Relaxed structures from a DFT study of Cu on Si's site at the Si core of the Frank partial of vacancy type in SiC (P63mc)

They can include metastable forms and reference structures, such as a clean host or a free molecule. Learned potentials proposed many of the starting structures, and made any amorphous part.

The defect in the dipole's cell (C360CuSi359, charge +1), relaxed in r2SCAN:
720
Lattice="15.9459 -19.0004 0.0069 16.0182 19.0004 0.1043 0 0 12.3107" pbc="T T T"
Si 19.471 -8.432 0.046
C 14.189 -6.493 0.047
C 21.252 -8.987 0.052
Si 24.793 -8.021 0.068
C 19.475 -6.545 0.066
Si 15.974 -5.933 0.063
Si 21.228 -5.858 0.068
C 16.02 -4.062 0.095
C 21.241 -3.996 0.083
C 10.704 -3.712 0.063
Si 17.782 -3.443 0.098
Si 12.541 -3.339 0.096
C 17.857 -1.566 0.129
Si 21.326 -0.957 0.095
Si 16.117 -0.939 0.145
Si 24.739 1.152 0.097
C 8.99 2.869 0.117
C 19.488 3.42 0.133
Si 10.732 3.752 0.149
Si 16.025 4.061 0.14
C 10.689 5.613 0.112
Si 7.122 5.753 0.065
C 21.281 5.83 0.101
C 16.009 5.934 0.115
Si 12.455 6.385 0.113
Si 17.767 6.573 0.108
C 7.129 7.663 0.064
C 12.465 8.266 0.094
C 17.767 8.463 0.087
Si 10.657 8.696 0.086
Si 15.989 9.084 0.088
C 10.658 10.584 0.07
C 12.684 -1.513 0.175
Si 10.974 -0.869 0.227
C 16.118 0.93 0.174
C 21.268 0.895 0.186
Si 14.38 1.552 0.195
Si 19.488 1.557 0.171
C 14.29 3.413 0.153
Si 21.247 3.981 0.154
C 11.04 0.92 0.286
Si 9.22 1.027 0.394
Si 6.36 0.23 1.224
C 4.5 -0.357 1.349
C 7.996 -3.323 1.407
Si 4.461 -2.307 1.422
Si 0.814 0.328 1.436
C 16.802 -16.748 1.478
C 18.627 -14.196 1.523
C 13.255 -14.024 1.51
Si 15.05 -13.477 1.519
Si 20.414 -13.513 1.548
C 15.048 -11.565 1.545
C 9.729 -11.12 1.524
Si 13.286 -10.83 1.539
C 7.943 -8.401 1.504
Si 11.511 -8.156 1.539
C 6.163 -5.681 1.479
Si 7.968 -5.23 1.464
C 2.632 -2.902 1.451
C 25.619 0.452 1.51
C 6.355 2.288 1.48
Si 2.68 2.882 1.474
C 20.405 -11.583 1.574
Si 18.611 -10.993 1.562
C 18.597 -9.094 1.579
C 13.263 -8.939 1.555
C 23.923 -8.733 1.601
Si 16.828 -8.457 1.575
Si 22.119 -8.29 1.594
C 16.838 -6.568 1.598
C 22.118 -6.414 1.606
C 11.514 -6.274 1.555
Si 18.604 -5.937 1.607
Si 13.333 -5.837 1.588
Si 23.86 -5.667 1.602
C 18.637 -4.063 1.631
C 13.39 -3.987 1.631
C 23.834 -3.819 1.603
Si 15.172 -3.422 1.639
Si 20.388 -3.406 1.632
Si 9.813 -3.014 1.606
Si 25.424 -2.856 1.601
C 29.116 -2.916 1.581
Cu 23.925 -0.623 1.579
C 30.925 -0.298 1.556
Si 27.399 0.541 1.561
C 27.445 2.546 1.591
Si 29.242 3.052 1.594
Si 8.04 3.313 1.63
Si 23.888 3.751 1.613
C 8.033 5.226 1.616
C 23.938 5.603 1.61
C 18.642 5.928 1.647
Si 25.755 5.982 1.617
Si 9.777 6.107 1.643
Si 20.417 6.497 1.641
C 9.797 7.994 1.626
Si 7.982 8.385 1.605
C 15.12 8.431 1.63
C 20.42 8.378 1.62
Si 23.995 8.709 1.614
Si 13.325 8.955 1.629
Si 18.656 9.075 1.622
C 13.313 10.859 1.61
C 18.642 10.973 1.607
Si 11.505 11.324 1.604
Si 22.202 11.408 1.604
Si 16.859 11.636 1.606
C 11.486 13.255 1.594
C 16.843 13.558 1.589
Si 13.22 14.107 1.589
Si 18.641 14.173 1.581
Si 14.987 16.762 1.567
C 15.267 -1.556 1.682
C 20.479 -1.541 1.659
Si 18.723 -0.952 1.671
Si 13.54 -0.917 1.712
C 13.563 0.927 1.744
C 18.708 0.919 1.714
Si 22.208 1.433 1.735
Si 16.955 1.562 1.707
C 11.678 3.325 1.699
C 22.11 3.3 1.662
C 16.895 3.438 1.679
Si 13.406 3.996 1.687
Si 18.636 4.056 1.678
C 13.37 5.849 1.656
Si 15.121 6.544 1.65
C 9.946 -1.18 1.794
Si 11.823 1.51 1.799
C 8.762 -0.069 2.043
C 7.283 -0.562 2.611
Si 7.18 -2.514 2.901
Si 3.578 0.307 2.923
C 14.078 -16.683 3.025
Si 15.901 -16.09 3.026
Si 8.845 -7.858 3.042
C 8.829 -5.959 3.02
Si 5.313 -4.951 3.01
C 5.347 -3.007 2.971
C 1.734 -0.322 2.966
Si 24.742 1.131 2.959
C 3.598 2.24 3.004
Si 5.413 2.911 3.028
C 15.928 -14.167 3.053
Si 17.725 -13.551 3.066
Si 12.39 -13.306 3.054
C 17.722 -11.633 3.094
C 12.381 -11.395 3.075
Si 15.947 -10.967 3.089
Si 21.267 -10.878 3.12
Si 10.637 -10.58 3.065
C 15.935 -9.073 3.108
C 21.253 -8.987 3.126
C 10.597 -8.69 3.072
Si 14.176 -8.371 3.1
Si 19.471 -8.431 3.124
Si 24.794 -8.022 3.138
C 14.19 -6.493 3.124
C 19.476 -6.544 3.143
C 24.791 -6.143 3.134
Si 15.975 -5.933 3.14
Si 21.229 -5.857 3.15
Si 10.656 -5.577 3.094
Si 26.495 -5.224 3.126
C 10.703 -3.713 3.141
C 26.453 -3.222 3.113
Si 28.185 -2.296 3.118
C 28.18 -0.259 3.111
Si 30.029 0.364 3.115
C 24.702 2.999 3.12
Si 26.577 3.3 3.131
C 5.39 4.876 3.08
Si 7.122 5.753 3.142
Si 23.08 6.308 3.149
C 7.129 7.663 3.141
C 10.659 10.584 3.142
C 21.304 10.837 3.144
C 15.973 10.986 3.148
Si 14.174 11.564 3.145
Si 19.539 11.583 3.142
C 14.147 13.506 3.129
C 19.529 13.504 3.124
Si 15.932 14.192 3.125
C 15.911 16.121 3.108
Si 17.737 16.753 3.093
C 16.021 -4.061 3.172
C 21.245 -3.995 3.166
Si 17.784 -3.441 3.175
Si 12.541 -3.339 3.173
Si 22.979 -3.281 3.155
C 17.861 -1.566 3.206
C 23.102 -1.436 3.223
Si 16.122 -0.939 3.22
Si 21.35 -0.929 3.22
C 16.126 0.928 3.245
C 8.99 2.869 3.194
C 14.292 3.413 3.229
C 19.498 3.415 3.21
Si 10.732 3.752 3.225
Si 21.26 3.957 3.204
Si 16.028 4.06 3.216
C 26.601 5.222 3.15
C 10.689 5.613 3.189
C 21.284 5.823 3.173
C 16.009 5.933 3.191
Si 12.455 6.385 3.19
Si 17.768 6.572 3.184
C 23.079 8.184 3.151
C 12.465 8.266 3.171
C 17.767 8.463 3.164
Si 10.657 8.696 3.162
Si 21.324 8.947 3.155
Si 15.989 9.084 3.165
C 12.683 -1.513 3.252
Si 10.974 -0.869 3.304
C 21.326 0.912 3.295
Si 19.57 1.548 3.255
Si 14.386 1.552 3.268
C 11.039 0.919 3.362
Si 9.219 1.027 3.471
Si 6.36 0.23 4.302
C 4.499 -0.358 4.428
Si 7.968 -5.23 4.542
C 7.996 -3.323 4.485
C 2.632 -2.902 4.53
Si 4.461 -2.307 4.5
Si 0.816 0.326 4.522
C 16.802 -16.75 4.559
C 18.627 -14.197 4.601
C 13.243 -14.041 4.588
Si 15.042 -13.487 4.596
Si 20.414 -13.513 4.626
C 15.044 -11.571 4.622
C 9.731 -11.114 4.601
Si 18.611 -10.993 4.64
Si 13.287 -10.828 4.617
C 13.263 -8.937 4.632
C 7.943 -8.398 4.581
Si 11.511 -8.155 4.617
C 11.514 -6.272 4.633
C 6.163 -5.681 4.556
C 30.934 -0.302 4.65
C 25.352 0.396 4.561
Si 27.261 0.513 4.623
C 6.355 2.288 4.558
Si 2.679 2.881 4.553
Si 14.986 16.759 4.648
C 20.405 -11.583 4.651
C 18.597 -9.094 4.657
C 23.925 -8.735 4.677
Si 16.828 -8.457 4.653
Si 22.116 -8.3 4.672
C 16.838 -6.568 4.677
C 22.113 -6.433 4.684
Si 18.603 -5.938 4.685
Si 13.333 -5.837 4.665
Si 23.858 -5.705 4.684
C 18.636 -4.065 4.709
C 13.389 -3.987 4.708
C 23.84 -3.892 4.684
Si 15.171 -3.421 4.715
Si 20.385 -3.404 4.709
Si 9.813 -3.014 4.683
Si 25.48 -2.96 4.697
C 29.115 -2.925 4.659
C 20.461 -1.542 4.749
Si 24.2 -1.114 4.666
C 27.391 2.507 4.666
Si 29.213 3.026 4.669
Si 8.04 3.313 4.707
Si 23.887 3.764 4.672
Si 18.64 4.053 4.746
C 8.033 5.225 4.694
C 23.94 5.616 4.674
C 13.37 5.848 4.732
C 18.642 5.927 4.723
Si 25.758 5.989 4.691
Si 9.778 6.106 4.72
Si 15.122 6.543 4.726
Si 20.417 6.497 4.709
C 9.799 7.992 4.703
Si 7.983 8.384 4.681
C 15.12 8.43 4.707
C 20.419 8.38 4.695
Si 23.996 8.713 4.69
Si 13.325 8.954 4.706
Si 18.656 9.075 4.698
C 13.314 10.858 4.686
C 18.642 10.973 4.684
Si 11.504 11.321 4.675
Si 22.202 11.409 4.681
Si 16.858 11.635 4.683
C 11.484 13.254 4.658
C 16.842 13.557 4.667
Si 13.219 14.102 4.665
Si 18.64 14.173 4.659
C 15.265 -1.556 4.756
Si 13.539 -0.917 4.787
Si 18.714 -0.942 4.75
C 13.563 0.927 4.816
C 18.705 0.926 4.78
Si 16.96 1.563 4.778
C 11.677 3.325 4.775
C 22.1 3.337 4.752
C 16.895 3.439 4.755
Si 13.406 3.995 4.763
C 9.945 -1.18 4.872
Si 11.823 1.51 4.874
Si 22.192 1.49 4.906
C 8.762 -0.069 5.121
C 7.283 -0.562 5.689
C 5.347 -3.007 6.049
Si 7.181 -2.514 5.979
C 1.734 -0.325 6.048
Si 3.578 0.306 6.003
Si 24.506 1.251 5.973
C 14.057 -16.693 6.102
Si 15.889 -16.096 6.103
C 15.921 -14.172 6.131
Si 17.721 -13.554 6.143
Si 12.389 -13.303 6.13
Si 10.639 -10.578 6.142
Si 8.845 -7.859 6.121
C 8.828 -5.959 6.098
Si 5.313 -4.952 6.088
C 3.597 2.239 6.083
Si 5.413 2.911 6.106
C 17.72 -11.636 6.172
C 12.385 -11.392 6.152
Si 15.945 -10.97 6.166
Si 21.267 -10.881 6.199
C 15.933 -9.076 6.185
C 21.252 -8.993 6.206
C 10.598 -8.688 6.15
Si 14.175 -8.371 6.178
Si 19.471 -8.434 6.202
Si 24.798 -8.034 6.22
C 14.189 -6.493 6.202
C 19.475 -6.546 6.221
C 24.799 -6.164 6.218
Si 15.974 -5.933 6.218
Si 21.23 -5.866 6.225
Si 10.656 -5.578 6.172
Si 26.517 -5.254 6.22
C 16.018 -4.062 6.249
C 21.244 -4 6.241
C 10.703 -3.713 6.218
Si 22.983 -3.319 6.221
C 26.496 -3.326 6.218
Si 28.168 -2.331 6.2
C 23.139 -1.422 6.225
C 28.098 -0.275 6.173
Si 29.989 0.355 6.183
C 24.709 3.074 6.198
Si 26.558 3.314 6.208
C 5.389 4.875 6.158
C 26.608 5.235 6.225
Si 7.122 5.753 6.22
Si 23.078 6.316 6.22
C 7.13 7.662 6.219
C 23.079 8.19 6.226
C 12.469 8.262 6.249
C 17.768 8.463 6.241
Si 10.661 8.693 6.239
Si 21.323 8.949 6.231
Si 15.99 9.083 6.242
C 10.665 10.578 6.22
C 21.304 10.838 6.221
C 15.973 10.985 6.225
Si 14.173 11.561 6.223
Si 19.538 11.584 6.22
C 14.144 13.502 6.208
C 19.528 13.503 6.201
Si 15.93 14.19 6.204
C 15.908 16.118 6.189
Si 17.735 16.751 6.173
Si 17.779 -3.442 6.25
Si 12.541 -3.339 6.25
C 17.849 -1.568 6.28
C 12.682 -1.513 6.328
Si 16.114 -0.938 6.295
Si 21.342 -0.926 6.285
C 16.117 0.929 6.315
Si 19.533 1.548 6.329
Si 14.38 1.553 6.342
C 8.99 2.869 6.272
C 14.289 3.413 6.305
C 19.49 3.418 6.289
Si 10.732 3.752 6.303
Si 21.247 3.983 6.274
Si 16.025 4.06 6.289
C 10.69 5.612 6.267
C 21.278 5.841 6.251
C 16.009 5.933 6.267
Si 12.456 6.383 6.268
Si 17.768 6.573 6.257
Si 10.974 -0.869 6.38
C 11.04 0.92 6.439
C 21.268 0.908 6.399
Si 9.22 1.027 6.548
Si 6.361 0.229 7.38
C 4.502 -0.358 7.506
C 16.793 -16.753 7.636
C 6.163 -5.682 7.634
Si 7.968 -5.23 7.62
C 7.997 -3.323 7.563
C 2.632 -2.904 7.607
Si 4.461 -2.308 7.578
Si 0.804 0.324 7.597
C 25.264 0.441 7.577
C 6.356 2.288 7.636
Si 2.675 2.879 7.63
C 18.624 -14.199 7.679
C 13.238 -14.044 7.665
Si 15.038 -13.49 7.674
Si 20.412 -13.515 7.704
C 15.043 -11.573 7.7
C 20.404 -11.585 7.729
C 9.732 -11.111 7.677
Si 18.61 -10.995 7.717
Si 13.287 -10.828 7.695
C 18.596 -9.096 7.734
C 13.263 -8.937 7.711
Si 16.827 -8.459 7.731
C 7.942 -8.4 7.66
Si 22.117 -8.304 7.749
Si 11.51 -8.156 7.696
C 11.513 -6.273 7.712
Si 13.332 -5.837 7.743
C 29.112 -2.929 7.743
Si 24.209 -1.117 7.72
C 30.902 -0.307 7.722
Si 27.192 0.523 7.678
C 27.373 2.51 7.741
Si 29.198 3.022 7.746
Si 23.882 3.795 7.741
C 16.841 13.556 7.745
Si 13.217 14.094 7.748
Si 18.64 14.172 7.737
Si 14.977 16.754 7.727
C 23.925 -8.741 7.757
C 16.836 -6.57 7.754
C 22.114 -6.436 7.761
Si 18.601 -5.941 7.762
Si 23.862 -5.713 7.758
C 18.631 -4.067 7.785
C 13.388 -3.987 7.785
C 23.84 -3.895 7.757
Si 15.17 -3.421 7.793
Si 20.379 -3.415 7.781
Si 9.814 -3.014 7.761
Si 25.49 -2.975 7.756
C 15.261 -1.555 7.833
C 20.458 -1.554 7.807
Si 18.702 -0.951 7.818
C 18.665 0.919 7.847
Si 8.041 3.313 7.785
C 16.887 3.44 7.832
C 22.09 3.357 7.819
Si 13.405 3.995 7.84
Si 18.628 4.06 7.816
C 8.033 5.225 7.772
C 23.936 5.635 7.753
C 13.371 5.847 7.811
C 18.639 5.932 7.8
Si 25.759 5.993 7.764
Si 9.779 6.106 7.798
Si 15.123 6.542 7.804
Si 20.413 6.507 7.784
C 9.8 7.992 7.782
Si 7.984 8.381 7.761
C 15.123 8.428 7.785
C 20.419 8.385 7.774
Si 23.996 8.71 7.769
Si 13.329 8.949 7.784
Si 18.655 9.077 7.777
C 13.319 10.85 7.766
C 18.641 10.974 7.762
Si 11.51 11.309 7.761
Si 22.201 11.408 7.759
Si 16.857 11.635 7.761
C 11.494 13.225 7.753
C 9.947 -1.18 7.95
Si 13.536 -0.916 7.864
C 13.561 0.928 7.894
Si 16.93 1.564 7.852
C 11.677 3.326 7.853
Si 11.822 1.51 7.952
Si 22.162 1.513 7.957
C 8.763 -0.069 8.198
C 7.285 -0.562 8.767
Si 24.451 1.273 9.021
C 5.347 -3.007 9.127
Si 7.181 -2.514 9.057
C 1.733 -0.325 9.119
Si 3.578 0.306 9.077
C 14.047 -16.694 9.178
Si 15.886 -16.098 9.18
C 15.918 -14.174 9.209
Si 17.72 -13.555 9.221
Si 12.385 -13.306 9.207
C 17.719 -11.637 9.25
C 12.382 -11.394 9.23
Si 15.943 -10.972 9.244
Si 10.636 -10.582 9.221
C 10.597 -8.691 9.23
Si 8.844 -7.86 9.199
C 8.829 -5.96 9.177
Si 10.656 -5.578 9.25
Si 5.313 -4.952 9.166
C 28.031 -0.272 9.246
C 3.597 2.238 9.159
Si 5.413 2.91 9.183
C 5.389 4.875 9.236
Si 17.735 16.75 9.249
Si 21.267 -10.881 9.277
C 15.933 -9.077 9.263
C 21.251 -8.993 9.284
Si 14.175 -8.372 9.256
Si 19.471 -8.435 9.279
Si 24.797 -8.033 9.299
C 14.188 -6.494 9.28
C 19.474 -6.547 9.298
C 24.797 -6.163 9.299
Si 15.973 -5.934 9.295
Si 21.228 -5.868 9.301
Si 26.513 -5.255 9.298
C 16.017 -4.062 9.327
C 21.239 -4.001 9.315
C 10.704 -3.713 9.296
Si 17.777 -3.444 9.328
Si 12.541 -3.339 9.329
Si 22.977 -3.323 9.289
C 26.486 -3.327 9.295
Si 28.152 -2.334 9.277
C 23.118 -1.424 9.251
Si 21.319 -0.958 9.345
Si 29.973 0.359 9.259
C 8.991 2.869 9.35
C 24.695 3.078 9.263
Si 26.547 3.314 9.28
Si 21.232 4.003 9.325
C 26.602 5.231 9.302
C 10.69 5.612 9.345
Si 7.122 5.753 9.298
C 21.275 5.847 9.332
C 16.008 5.934 9.347
Si 23.081 6.308 9.306
Si 12.457 6.383 9.346
Si 17.767 6.574 9.337
C 7.13 7.661 9.297
C 23.08 8.183 9.31
C 12.469 8.263 9.327
C 17.768 8.464 9.32
Si 10.661 8.693 9.32
Si 21.324 8.947 9.312
Si 15.99 9.083 9.321
C 10.664 10.578 9.304
C 21.304 10.837 9.3
C 15.973 10.985 9.304
Si 14.173 11.56 9.302
Si 19.539 11.583 9.298
C 14.144 13.501 9.29
C 19.529 13.503 9.279
Si 15.93 14.189 9.282
C 15.907 16.118 9.265
C 17.845 -1.567 9.354
C 12.684 -1.512 9.408
Si 16.109 -0.937 9.372
C 16.109 0.931 9.398
C 21.203 0.889 9.415
Si 14.374 1.553 9.423
Si 19.454 1.556 9.383
C 14.288 3.414 9.384
C 19.48 3.421 9.362
Si 10.732 3.752 9.381
Si 16.023 4.062 9.37
Si 10.974 -0.869 9.459
C 11.041 0.92 9.518
Si 9.221 1.027 9.626
Si 6.361 0.23 10.457
C 7.997 -3.323 10.64
C 4.5 -0.358 10.582
C 16.798 -16.751 10.709
C 13.234 -14.047 10.743
C 7.943 -8.401 10.738
C 6.163 -5.682 10.712
Si 7.968 -5.23 10.697
C 2.633 -2.903 10.684
Si 4.462 -2.307 10.655
Si 0.811 0.326 10.666
C 25.081 0.493 10.694
C 6.356 2.288 10.713
Si 2.678 2.881 10.706
C 18.626 -14.198 10.755
Si 15.038 -13.49 10.753
Si 20.414 -13.514 10.781
C 15.041 -11.573 10.778
C 20.405 -11.583 10.807
C 9.725 -11.124 10.756
Si 18.61 -10.994 10.795
Si 13.285 -10.83 10.772
C 18.597 -9.095 10.812
C 13.262 -8.939 10.789
C 23.924 -8.735 10.837
Si 16.827 -8.458 10.808
Si 22.116 -8.3 10.827
Si 11.511 -8.156 10.774
C 16.836 -6.57 10.831
C 22.112 -6.431 10.839
C 11.514 -6.273 10.789
Si 18.601 -5.941 10.84
Si 13.333 -5.837 10.821
Si 23.856 -5.7 10.833
C 23.833 -3.883 10.834
Si 9.814 -3.014 10.839
Si 25.469 -2.944 10.816
C 29.107 -2.923 10.82
Si 24.138 -1.118 10.793
C 30.919 -0.303 10.783
Si 27.187 0.549 10.775
C 27.361 2.509 10.821
Si 29.202 3.022 10.827
Si 23.891 3.728 10.834
C 8.033 5.225 10.849
C 23.928 5.586 10.845
Si 25.75 5.977 10.845
Si 7.983 8.384 10.839
Si 23.995 8.709 10.848
C 13.313 10.858 10.844
C 18.642 10.973 10.84
Si 11.504 11.321 10.846
Si 22.202 11.408 10.837
Si 16.858 11.635 10.839
C 11.483 13.254 10.844
C 16.842 13.556 10.823
Si 13.217 14.102 10.827
Si 18.641 14.172 10.814
Si 14.98 16.757 10.801
C 18.63 -4.068 10.862
C 13.389 -3.987 10.864
Si 15.171 -3.421 10.872
Si 20.376 -3.416 10.861
C 15.266 -1.554 10.915
C 20.439 -1.553 10.873
Si 13.539 -0.916 10.945
Si 18.693 -0.948 10.894
C 18.664 0.926 10.936
Si 16.927 1.564 10.937
Si 21.772 1.589 10.943
Si 8.041 3.313 10.863
C 11.677 3.326 10.932
C 22.074 3.339 10.885
C 16.888 3.441 10.912
Si 13.405 3.996 10.92
Si 18.629 4.063 10.902
C 13.37 5.848 10.89
C 18.639 5.931 10.88
Si 9.778 6.106 10.876
Si 15.122 6.543 10.883
Si 20.413 6.502 10.872
C 9.798 7.992 10.86
C 15.12 8.43 10.864
C 20.419 8.381 10.855
Si 13.325 8.953 10.862
Si 18.655 9.076 10.856
C 9.946 -1.18 11.028
C 13.563 0.928 10.976
Si 11.822 1.51 11.032
C 8.763 -0.069 11.276
C 7.284 -0.562 11.844
Si 7.181 -2.514 12.134
Si 5.313 -4.952 12.243
C 5.347 -3.007 12.204
C 1.734 -0.323 12.195
Si 3.578 0.307 12.155
C 3.597 2.239 12.236
C 14.069 -16.684 12.251
Si 15.898 -16.091 12.254
C 15.925 -14.168 12.286
Si 17.724 -13.552 12.298
Si 12.386 -13.309 12.287
C 17.721 -11.634 12.327
C 12.378 -11.398 12.306
Si 15.946 -10.968 12.321
Si 10.634 -10.584 12.298
C 15.934 -9.074 12.34
C 10.596 -8.692 12.305
Si 14.175 -8.371 12.334
Si 8.845 -7.859 12.276
C 8.829 -5.959 12.254
Si 10.656 -5.577 12.327
C 23.072 -1.43 12.273
C 28.131 -0.255 12.299
Si 30.012 0.366 12.317
Si 5.413 2.911 12.261
C 5.39 4.876 12.313
C 15.91 16.121 12.34
Si 17.737 16.752 12.325
Si 21.267 -10.878 12.355
C 24.789 -6.142 12.379
Si 26.493 -5.224 12.387
Si 22.972 -3.278 12.369
C 26.445 -3.221 12.392
Si 28.172 -2.296 12.355
C 24.682 3.003 12.385
Si 26.569 3.3 12.383
C 26.595 5.218 12.383
Si 23.083 6.301 12.388
C 23.08 8.178 12.386
Si 21.324 8.946 12.39
C 21.305 10.836 12.378
C 15.973 10.986 12.382
Si 14.173 11.564 12.379
Si 19.539 11.583 12.376
C 14.147 13.505 12.365
C 19.529 13.503 12.357
Si 15.932 14.191 12.359
